Simulation summary

When AlH3(N(CH3)3) adsorbed on Al/Ni-terminated NiAl(110) precovered with 3.2 CH2CHCH2 per nm² (A = 0.94 nm²) is calculated with rev-vdW-DF2 (remark: this method missed its lab check on clean surfaces), the ΔE_ads (negative for stable adsorption) is -1.50 eV and the shift in adsorption energy vs. the clean surface (positive if weaker) is 0.44 eV. We ran r2SCAN+rVV10 on the band of the symmetric Si-O stretch of O bonded to C and Si (mixed with the Si-C stretch of CH2 bonded to C and Si; one mode per cell) at the reacting site after the step Si-H* + Si(nPr)(OMe)3 → Si-Si(nPr)(OMe)2* + MeOH on H-terminated Si(100)-(2×1) (one H per dimer atom) (simulation cell of 1.2 nm²) (remark: not checked against measurements; this method's intensities are noisy on Si and Ge, and weak ones by twofold or more; the product may have lower forms) and found that its IR band intensity per simulation cell (electric field along the surface normal) is 0.0 km/mol. When the reaction AlCl(OH)(g) + e⁻ → AlCl⁻(g) + OH(g) is calculated with PBE0-D3(BJ)//ωB97X-D3(BJ) (remark: not checked against measurements), the 0 K thermochemical threshold energy is 3.12 eV. When the aqueous [ReO3F(OH)]⁻ ion (distorted trigonal bipyramidal, singlet) is calculated with ωB97M-V/SMD//B3LYP-D4 with no outer waters, the Wiberg index for the rhenium–fluorine bond is 0.36, the lowest Re–oxo Wiberg bond index is 1.48, the WBI_max(Re=O) is 1.53 and the Re-OH bond order (Wiberg) is 0.69. We ran r2SCAN+rVV10 on the reaction HCl(g) → HCl(surface, split or whole) on hydroxylated bixbyite In2O3(111) (3.4 bridging OH/nm²) after adsorption of 2.3 HCl/nm² (cell area 1.78 nm²) (remark: not checked against measurements; a rebuilt layer, which a real surface needn't reach) and found that its mean energy change of the reaction on going from zero to this coverage is -1.94 eV and its incremental reaction energy, averaged from 1.1 per nm² up to this coverage is -1.72 eV. We ran LDA on Pca2₁ ZrO2:N (3.12% anion-site substitution, 1.56% of O sites vacant for charge compensation) (monodomain (111) film under -2% biaxial epitaxial strain, Zr32O61N2 cell, long axis along 1, polarization (relative to fluorite) along 3) (remark: not checked against measurements) and found that its stiffness coefficient C44 is 82 GPa, its stiffness coefficient C55 is 85 GPa and its stiffness coefficient C66 is 123 GPa. We ran HSE06 on Ga_Hf–V_O in ZrHfO4 (Pc) (ordered alloy, lowest-energy configuration for each charge state) (remark: not checked against measurements) and found that its E_f(strained) − E_f(unstrained) for q = -1 at EF = E_VBM, hydrostatic ΔV/V0 = -1.5% is 13 meV, its E_f(strained) − E_f(unstrained) for q = -1 at EF = E_VBM, hydrostatic ΔV/V0 = +1.5% is -42 meV, its formation energy at -2% (001) biaxial strain relative to the unstrained crystal, charge state -1, Fermi level at the valence band maximum is -165 meV, its formation energy at +2% (001) biaxial strain relative to the unstrained crystal, charge state -1, Fermi level at the valence band maximum is -40 meV, its formation energy relative to the unstrained crystal at -1% strain under [100] uniaxial stress, charge -1, Fermi energy at the valence band edge is -17 meV and its formation energy relative to the unstrained crystal at +1% strain under [100] uniaxial stress, charge -1, Fermi energy at the valence band edge is -2 meV. We ran transition-state theory with Eckart tunneling on r2SCAN-D4//ωB97X-D3(BJ) on the gas-phase proton-transfer reaction Si(CH3)4 + HCOOH → Si(CH3)3(OCHO) + CH4 (remark: the same calculation in ωB97M-V missed its lab check on rates) and found that its common logarithm of the high-pressure limiting rate coefficient in cm³ molecule⁻¹ s⁻¹ at 100 °C is -35.6, its common logarithm of the high-pressure limiting rate coefficient in cm³ molecule⁻¹ s⁻¹ at 200 °C is -31.2, its common logarithm of the high-pressure limiting rate coefficient in cm³ molecule⁻¹ s⁻¹ at 300 °C is -28.2 and its common logarithm of the high-pressure limiting rate coefficient in cm³ molecule⁻¹ s⁻¹ at 400 °C is -26.1. When Co on Nb's site in Nb (Im-3m) is calculated with optB86b-vdW on r2SCAN geometries, the μ(Co) is 0.0 μB. We ran PBEsol + Boltzmann transport on bcc Mo(100) slab with one Al adsorbate atom per surface supercell (A = 159 Å² per surface cell) (remark: the same calculation in r2SCAN missed its lab check; the bare face reconstructs in this cell) and found that its fraction of drift momentum lost in surface scattering, 1 - p (0 if specular) is 0.723, its surface-scattering contribution to the resistivity–thickness product per surface, thick-film limit is 8.86 μΩ cm nm, its non-specular (diffuse) scattering cross section per defect is 16.1 Å² and its Δ(ρd) at 1 defect/nm², relative to the clean surface is 1.98 μΩ cm nm. When one C atom captured by the Al monovacancy in Al3Ti (I4/mmm) (most favorable of the nonequivalent Al sites, C surrounded by 2 Ti and 3 Al atoms) is calculated with r2SCAN+rVV10 on rescaled r2SCAN geometries (remark: not checked against measurements), the ZPE-uncorrected E_bind(C_i–vacancy) with attraction taken as positive is 0.54 eV and the vacancy trap binding energy for the carbon interstitial (attraction positive, r2SCAN ZPVE included) is 0.55 eV. When H2O on α-cristobalite SiO2(101) with 4.9 single silanols per nm² (coverage 0.61 × 10¹⁴ cm⁻², molecular state) is calculated with HSE06-D3//r2SCAN+rVV10 (remark: the same calculation in r2SCAN+rVV10 missed its lab check), the binding energy to the surface (negative if bound) is -0.72 eV. When an adlayer of Cp on Si-terminated MnP-type RhSi(011) (axes b < a < c) (1.58 nm² cell) is calculated with rev-vdW-DF2, the work function at a coverage of 0.6 per nm² is 4.55 eV, the mean Bader charge per adsorbate at 0.6 per nm² is -0.48 e, the work function at a coverage of 1.3 per nm² is 4.40 eV, the mean Bader charge per adsorbate at 1.3 per nm² is -0.84 e, the work function at a coverage of 1.9 per nm² is 4.29 eV and the mean Bader charge per adsorbate at 1.9 per nm² is -0.97 e. We ran r2SCAN on r2SCAN+rVV10 geometries on an N atom (in H3N2; bonded to 2 H and N, and to Ir of the surface) of the adsorbed product of the step N2H4 → NHNH2* + H* (N2H4 dissociates at a bond to H) on bare Ir(111) (coverage 0.98 per nm²) (remark: the product may have lower forms) and found that its Bader charge on N in the ground state is -0.80 e, its QTAIM charge of N in the presence of the core hole, including the hole's charge is -1.00 e and its adsorbate Bader electron gain in the core-hole state (overstates charge transfer) is 0.64. When gaseous TeMeCl (name: chloro(methyl)tellurium) is calculated with ωB97M-V//ωB97X-D3(BJ) (remark: not checked against measurements), the ionisation energy (vertical) is 8.38 eV, the adiabatic IP is 8.32 eV, the VEA is 0.33 eV, the adiabatic electron affinity EA_ad is 1.48 eV and the vertical detachment energy of the anion is 2.56 eV. When gaseous GaCl(PH3) (name: chloro(phosphine)gallium) is calculated with ωB97X-D3(BJ), the distance between the gallium and chlorine atoms is 2.253 Å, the distance between the gallium and phosphorus atoms is 3.088 Å and the ∠Cl–Ga–P is 75 °. We ran r2SCAN+rVV10//rev-vdW-DF2 on COH* → CO* + H* on the Mo/N-terminated β-Mo2N(001) surface (remark: the same calculation in rev-vdW-DF2 missed its lab check) and found that its barrier height from the adsorbed reactant to the transition state is 1.05 eV. We ran PBEsol ΔSCF on r2SCAN+rVV10 geometries on a Cl atom (in Cl3Si; bonded to Si; one of 3 alike) of reacted SiCl4 (split into Cl3Si (on O) and Cl (on Zn)) on hydroxylated wurtzite ZnO(0001), with 5.6 bridging OH per nm² (coverage 0.92 per nm²) (remark: not checked against measurements; the slab has an unscreened polarization field; other products may be lower) and found that its Cl 2p3/2 binding energy shift relative to Cl bonded to Si in gas-phase SiCl4 is -3.16 eV. We ran B2GP-PLYP-D3(BJ)//ωB97X-D3(BJ) on dissociative electron attachment to gas-phase ReO2F3 yielding F⁻ and ReO2F2 (remark: not checked against measurements) and found that its 0 K thermochemical threshold energy is 0.90 eV. When bulk SnO2 (P42/mnm) in which F substitutes for 2.08 mol% of the O (dopant density 1.1×10²¹ cm⁻³) (neutral dopants on a regular lattice, r2SCAN cell of the dopant-free crystal, SOC off) is calculated with HSE06 on r2SCAN geometries (remark: not checked against measurements), the Fermi level position above the conduction band edge of the undoped host in the rigid-band approximation (RBA) at the same electron count is 1.317 eV and the rigid-band density of states at the Fermi level of the undoped host at the same electron concentration is 1.7e+21 per eV per cm³. When the reaction 5 Nb(CH3)3Cl2(g) + 3/2 Si2Cl6(g) + 17 H2(g) → Nb5Si3(s) + 15 CH4(g) + 19 HCl(g) is calculated with r2SCAN+rVV10//rev-vdW-DF2 (remark: this method missed its lab check, putting depositions too far uphill), the electronic energy of reaction is -4.86 eV, the reaction Gibbs energy at 200 °C with all gaseous species at partial pressures of 1 bar is -9.47 eV, the reaction Gibbs energy at 300 °C with all gaseous species at partial pressures of 1 bar is -10.67 eV and the reaction Gibbs energy at 400 °C with all gaseous species at partial pressures of 1 bar is -11.80 eV. When WCl5 adsorbate on hydroxylated rutile SnO2(110) with surface densities of 4.7 nm⁻² terminal OH and 4.7 nm⁻² bridging OH (coverage 0.78 × 10¹⁴ cm⁻², molecular state) is calculated with r2SCAN+rVV10 (remark: not checked against measurements; the gap nearly closes, so it's sensitive to the cell and method; depends on the slab's thickness; a bond of the surface opens), the binding energy to the surface (negative if bound) is -2.24 eV. We ran r2SCAN with spin–orbit coupling on Pt3NaB (P6/mmm) (r2SCAN-optimized geometry) and found that its ρλ along the a axis at constant λ is 14.4 ×10⁻¹⁶ Ω m², its ρ₀λ product along c (constant mean free path approximation) is 12.9 ×10⁻¹⁶ Ω m² and its ρλ product (constant mean free path, from the direction-averaged conductivity) is 13.9 ×10⁻¹⁶ Ω m². When MgO (Fm-3m) ((110)[1-10] shear loading, all other σij = 0) is calculated with RPBE (remark: the same calculation in r2SCAN missed its lab check; in r2SCAN an instability sets in before the peak), the ideal shear strength (first maximum of the true stress) is 11.4 GPa. We ran one-shot HSE06 on r2SCAN+rVV10 orbitals and geometries on a free-standing (-111) film of 5 cation layers cut from monoclinic (P21/c) ZrO2 (bare) (remark: not checked against measurements; the k-mesh can miss a band edge) and found that its electron affinity E_vac − EC (bulk EC, avg. of both faces) is 2.58 eV. We ran ωB97X-D3(BJ) on gaseous Pt(C2H4)(CO)2⁺ (doublet, cation of: dicarbonyl(ethylene)platinum) and found that its ZPVE is 1.913 eV. We ran PBE0-D3(BJ)//ωB97X-D3(BJ) on the gas-phase dissociative ionization e⁻ + Cr(acac)3 → Cr(acac)2⁺ + acac + 2 e⁻ (acac: acetylacetonato) (remark: not checked against measurements) and found that its 0 K thermochemical threshold energy is 9.62 eV. We ran transition-state theory on optB88-vdW//r2SCAN+rVV10 (no better than guessing on published processes) on the initial uptake of tetrakis(dimethylamido)hafnium after the inhibitor aniline (100 Pa; a layer with a one-molecule gap in each cell wherever it stays) on clean W(110) vs. amorphous Ta2O5 with 4.7 OH/nm² (precursor supplied at 10 Pa) (remark: r2SCAN+rVV10 missed its lab check on sticking probabilities; first steps on ideal surfaces, not a film's selectivity; one patch of a glass that a learned potential made; the slab has a lower form; this approach missed its lab check on selectivity; uptake on Ta2O5 is rough; uptake on W(110) may be too high) and found that its log10 of the W(110)/Ta2O5 uptake rate ratio at 150 °C is 0.0, its log10 of the W(110)/Ta2O5 uptake rate ratio at 250 °C is 4.0 and its log10 of the W(110)/Ta2O5 uptake rate ratio at 350 °C is 5.1. We ran r2SCAN+rVV10 on a surface Ru atom (bonded to 6 Al and 4 Ru, and to 2 C of the adsorbate; 0.2 Å above the adsorbate-free surface's top heavy atom; one of 2 alike) beside intact adsorbed aniline on bare RuAl (110) substrate (at a coverage of 1.00/nm²) and found that its shortest Ru–Al bond length is 2.56 Å, its maximum Ru–Al bond length is 2.70 Å, its minimum bond distance r_min(Ru–Ru) is 2.96 Å, its upper end of the Ru–Ru bond-length range is 3.10 Å, its shortest surface–adsorbate Ru–C distance is 2.19 Å and its maximum Ru–C bond distance to the adsorbate is 2.29 Å. We ran r2SCAN on As_O in beta-Ga2O3 (C2/m) (3-fold Ga-coordinated O site, mean distance 1.91 Å, total magnetic moment 0 μB for q = +1 and 1 μB for q = 0, metastable configuration for q = +1) (remark: a lower electronic state was found; one charge is never the lowest (negative U); such energies were too low in their lab check) and found that its E_abs for electron photoemission to the conduction band from q = 0 (vertical) is 2.55 eV. We ran transition-state theory on optB88-vdW//r2SCAN+rVV10 on the reaction OH* + aniline → NHPh* + H2O on monoclinic HfO2(-111) hydroxylated to 2.3 OH/nm² at terminal sites and 2.3 OH/nm² at bridging sites (1.31 nm² supercell, gas pressure 10 Pa) (remark: r2SCAN+rVV10 missed its lab check on sticking probabilities; a lower path may exist; an unconfirmed saddle; with estimated vibrations) and found that its log10 of the net turnover frequency in s⁻¹ at 150 °C, neglecting competing reactions is -3.7, its log10 of the net turnover frequency in s⁻¹ at 250 °C, neglecting competing reactions is 0.2, its log10 of the net turnover frequency in s⁻¹ at 350 °C, neglecting competing reactions is 1.4 and its log10 of the net turnover frequency in s⁻¹ at 450 °C, neglecting competing reactions is 1.5. We ran r2SCAN on slip along [010] on the (001) plane of CoSi (P213) (d = 1.28 Å between the atomic planes on either side of the cut) and found that its magnitude of the slip displacement vector is 4.383 Å.